DFT results

- TiCdCl6, Hf substituting for Ti in a sheet, on 1 of 4 sublattice sites: LDA electron affinity 6.0 eV